Cu₂CdO₄ (#88)
functional: phonons at Γ and the response to a field (r2SCAN+U)
static permittivity, as AMSET was given it: 13.4
polar phonon's effective energy: 35 meV

MgV₁₃O₁₈ (#1)
functional: r2SCAN+U
magnetic moment: 0.0 μB per atom

GeSb4Se4 (P-3m1)
functional: r2SCAN+D4
magnetic moment: 0.0 μB per atom

Sr₂Ti₂As₂OF₂ (#139)
functional: r2SCAN
shear modulus: 49 GPa
Young's modulus: 122 GPa

Mn₂V₃O₈ (#159), gap: HSE06, wavelength: 202, period: 105, width: 31, height: 157
functional: Meep, on r2SCAN+U with the gap of HSE06
wire-grid extinction ratio at 202 nm: 25.6 dB
wire-grid transmittance at 202 nm: 32 %

Ta₃Se₂S₄ (#12)
functional: r2SCAN+rVV10
density: 7.47 g/cm³
energy above competing phases: 24 meV/atom
cohesive energy: 5.85 eV/atom
states at Fermi level: 0.35 per eV per atom

NdCdSn (#139)
functional: r2SCAN
density: 7.68 g/cm³
energy above competing phases: 19 meV/atom
states at Fermi level: 0.32 per eV per atom

wurtzite BeSe
functional: r2SCAN
magnetic moment: 0.0 μB per atom